First-principles data

crystal	system	functional	theoretical VBM–CBM gap [eV]
cubic CaSiO₃ perovskite	uniaxial strain ∥ [001]: -4.5%	HSE06 hybrid DFT	6.1